DFT results

[r2SCANh] monoclinic ordered Mg2.5Zn10.5GaSe14 in Cm, monoclinic: volume = 23.6 Å³ per atom
[DFT-r2SCAN] tetragonal Zr4ON in I41md, tetragonal: formation energy = -1.66 eV per atom
[rev-vdW-DF2] trigonal tellurium disulfide (TeS2) in P-3m1, trigonal: magnetic moment = 0.00 μB per atom
[DFT-r2SCAN] Hf3TaC4 in Pm-3m, dilute Cu solute: heat of solution of Cu = 2.39 eV, heat of solution of Cu at saturation = 2.39 eV, change of volume by one atom of Cu = 9.0 Å³, excess of the heat at saturation over that from the element = 0.00 eV
[DFT-r2SCAN] NiAs-type magnesium selenide in P63/mmc, hexagonal: binding energy of a hydrogen-like donor = 28.0 meV, orbital radius of a hydrogen-like donor = 17.1 Å, static permittivity that screens a point charge = 14.9
[r2SCAN+rVV10] Rb2CdCl4 in I4/mmm: density = 3.27 g/cm³, energy above competing phases = 15 meV/atom, cohesive energy = 3.11 eV/atom
[DFT-PBEsol] monoclinic WCuCs3SeS4 in P21/m, monoclinic: shear modulus = 4 GPa, Young's modulus = 11 GPa
[r2SCAN+rVV10] orthorhombic ordered Cs0.5Rb0.5Te in Pmc21, orthorhombic: bulk modulus = 16 GPa